| crystal | space group | case | method | remark | result |
|---|---|---|---|---|---|
| α-cristobalite SiO$_2$(101) surface with 4.9 single silanol groups per nm² | - | band of the bend of OH bonded to Si (mixed with the Si-O stretch of OH bonded to Si; motion of the slab's own bonds; the higher in wavenumber of 2 such; 4 modes per cell) at the reacting site before the step O-SiMe3* + Al2Me6 → O-Al2Me5* + SiMe4 (earlier: SiMe3(NMe2) binds at O-H and loses NMe2 as HNMe2), slab model with a cell area of 1.6 nm² | r2SCAN+rVV10 | such values missed their lab check in r2SCAN+rVV10 | harmonic wavenumber of the band's lowest mode 964 cm-1; harmonic wavenumber of the band's highest mode 985 cm-1 |
| 3C-GaP | - | N$_{\mathrm{P}}$–Zn$_{\mathrm{Ga}}$, charge -1, atom: N with 3 Ga at 2.01 Å and 1 Zn at 2.13 Å, part of the defect | r2SCAN ΔSCF | such values missed their lab check; one k-point can split like atoms by about 0.3 eV | core-level N 1s binding-energy shift (relative to N on P's site at charge 0) -0.64 eV; initial-state part of the N 1s shift (relative to N on P's site at charge 0) -0.68 eV; final-state (screening) part of the N 1s shift (relative to N on P's site at charge 0) 0.04 eV |
| luzonite Ga$_{0.75}$Al$_{0.25}$As | P$\bar{4}$3m, no. 215 | point defect Re$_{\mathrm{Ga}}$, alloy with an ordered atomic arrangement | HSE06 | - | distance from the Re atom to its nearest neighbour, As (charge +1) 2.40 Å; displacement of the Re atom from the lattice site (charge +1) 0.01 Å; distance from the Re atom to its nearest neighbour, As (charge 0) 2.40 Å; displacement of the Re atom from the lattice site (charge 0) 0.00 Å; distance from the Re atom to its nearest neighbour, As (charge -1) 2.40 Å; displacement of the Re atom from the lattice site (charge -1) 0.12 Å |
| adsorbate-free CoSi$_2$(111) cut to expose an intact Si-Co-Si sandwich layer | - | O atom (in O3Ru; bonded to Ru, and to Si and Co of the surface) of reacted RuO4 (split into O3Ru (on Co and Si) and O (on Co and Si)), adsorbed at an areal density of 0.91/nm² | PBEsol ΔSCF on r2SCAN+rVV10 geometries | its lab check passed, but had no case like this; other products may be lower | core-level O 1s binding energy (from the Fermi level, calibrated to one measured line) 530.66 eV |
| Sn-substituted HfO$_2$ with the tetragonal P42/nmc structure and an Sn cation fraction of 6.25% | - | -2% biaxial strain relative to the polar phase's (001) plane, lowest-energy orientation for this phase, one Hf$_{30}$Sn$_2$O$_{64}$ SQS cell | LDA | the same calculation in r2SCAN+rVV10 missed its lab check; the tetragonal cell is distorted, and is tetragonal only on average | energy relative to the polar Pca21 film 57.4 meV per formula unit |
| the reaction CH3* → CH2* + H* on Mo/Si-terminated tetragonal MoSi2(110) | - | - | RPBE//rev-vdW-DF2 | - | activation barrier from the adsorbed reactant 0.54 eV |
| interstitial H in amorphous In-Zn oxide (In:Zn = 5:1) | - | 174-atom sample no. 5 | HSE06 + transition-state theory with r2SCAN prefactors | a learned potential made the glass; the activation energy is too high, to judge by measurements | log10 of the diffusivity's Arrhenius prefactor in cm²/s (charge +1, 100 to 400 °C) -0.3 |
| one H2 molecule on free-standing graphene with a four-atom hole (one C and its three neighbours) | - | in the van der Waals well | HSE06-D3(BJ) on r2SCAN+rVV10 geometries | - | net spin moment 1 μB |
| NbC | Fm-3m | Mg migration by the interstitial mechanism | optB86b-vdW on r2SCAN geometries | not checked against measurements | migration barrier (in all three dimensions) 1.57 eV; solution energy at the highest saddle (against bulk Mg) 10.06 eV |
| thermal ALD of NiSi on the nickel/silicon-terminated (111) face of NiSi with (TMEDA)NiCl$_2$ in the first half-cycle and SiH$_3$Cl in the second | - | doses: 10 Pa for 2 s then 100 Pa for 10 s, with 5 s purges, tmeda: tetramethylethylenediamine | a mean-field microkinetic model on rev-vdW-DF2 (worse than guessing on published processes) | this model missed its lab check; growth from the precursor alone may be false; the model has no sink for the precursor's carbon, so any that stays limits growth; some by-products' volatility is assumed; self-limited growth; the amount may depend on the film's assumed reach; the deposit may be partly another silicide or the metal | net Ni growth per cycle (400 °C) 11 atoms/nm²; net Si growth per cycle (400 °C) 15 atoms/nm² |
| interstitial F in the Pt(111) subsurface | - | F coverage 4.2 atoms/nm² (2 per cell), most weakly bound atom at its most stable subsurface site within 2.15 Å of the surface, the rest staying adsorbed | BEEF-vdW on rescaled rev-vdW-DF2 geometries | the same calculation in rev-vdW-DF2 missed its lab check on pure metals; metastable, as a structure with a displaced host atom lies lower | energy relative to F on the surface 2.43 eV |
| Nb(110) (clean surface) | - | ordered monolayer of the thiol C10H5F17S (R-SH → RS* + ½ H2, R = 1H,1H,2H,2H-perfluorodecyl), 2.61 molecules/nm², 1 per cell | optB88-vdW on rev-vdW-DF2 geometries | not checked against measurements; noisy by about 0.05 eV | work function of the uncoated surface 4.71 eV |
| bare Ir(111) | - | surface Ir atom (bonded to H and 9 Ir, and to Si of the adsorbate; 0.1 Å above the adsorbate-free surface's top heavy atom; one of 2 alike) beside reacted SiH2(NMe2)2 (split into C4H12N2Si (on Ir) and 2 × H (on Ir)), coverage 0.98 per nm² | r2SCAN on r2SCAN+rVV10 geometries | other products may be lower | Bader charge of Ir (ground state) -0.50 e; Bader charge of Ir (with the core hole, counting its charge) -0.59 e; range of the initial-state Ir 4f7/2 shifts over the like atoms (highest less lowest) 0.07 eV |
| 4H-CSi | P6$_3$mc, no. 186 | point defect Pt$_{\mathrm{i}}$, 4H polytype, charge -1, spin 1/2, about C1 symmetry, nucleus: Si with 4 C at 1.79 to 1.90 Å, 2.75 Å from the atom with the most spin | PBEsol on HSE06 geometries | - | net spin on the atom (in its Voronoi cell) 0.041 electrons |
| CH3CH(CH3)OH adsorbed on Ru(0001) precovered with 1.9 (Cp) per nm² | - | 1.59 nm² cell | optB88-vdW//rev-vdW-DF2 | the same calculation in rev-vdW-DF2 missed its lab check on clean surfaces; the clean surface's cell may differ in width | change in adsorption energy from the clean surface (positive if weaker) 0.16 eV |
| the gas-phase ligand exchange MoOCl3 + Al(C2H5)3 → MoO(C2H5)Cl2 + Al(C2H5)2Cl | - | - | ωB97M-V//ωB97X-D3(BJ) | not checked against measurements | reaction enthalpy at 298 K -100.6 kJ/mol; Gibbs energy of reaction at 100 °C and 1 bar -100.0 kJ/mol; Gibbs energy of reaction at 200 °C and 1 bar -100.4 kJ/mol; Gibbs energy of reaction at 300 °C and 1 bar -100.9 kJ/mol; Gibbs energy of reaction at 400 °C and 1 bar -101.4 kJ/mol |